Calculated properties

According to vdW-DF2, trisilylamine adsorbed on bare TiN(100) (not dissociated, surface concentration 0.86E14 cm-2) (remark: at best metastable, as a reacted form is lower in r2SCAN+rVV10) has a shortest bond from adsorbate Si to surface N of 1.78 Å.